| Compound | Symmetry | Case | Method | Magnetic-ion character at the poorer band edge in DMFT, set to 0 if gapless or if a wide band determines the gap [%] |
|---|---|---|---|---|
| ThFe₅ | P6/mmm, no. 191 | double counting: fixed, kelvin: 600 | PBEsol+DMFT at 600 K with a fixed double counting | 0.0 |
| TiFeSb | F-43m | double counting: fixed, kelvin: 600 | PBEsol+DMFT at 600 K with a fixed double counting | 0.0 |
| Co₃RhN | Pm-3m, no. 221 | double counting: fixed, kelvin: 600 | PBEsol+DMFT at 600 K with a fixed double counting | 0.0 |
| Tl₂NiMnO₆ | R3, no. 146 | double counting: following, kelvin: 600 | PBEsol+DMFT at 600 K | 40 |
| chromium(II) bromide | C2/m, no. 12 | double counting: following, kelvin: 600 | PBEsol+DMFT at 600 K | 67 |
| tetragonal La-1111 | - | double counting: following, kelvin: 600 | PBEsol+DMFT at 600 K | 0.0 |
| FeIr₅ | P4/mmm, no. 123 | double counting: fixed, kelvin: 600 | PBEsol+DMFT at 600 K with a fixed double counting | 0.0 |
| Ti₆CuGe | Pm-3, no. 200 | double counting: fixed, kelvin: 600 | PBEsol+DMFT at 600 K with a fixed double counting | 0.0 |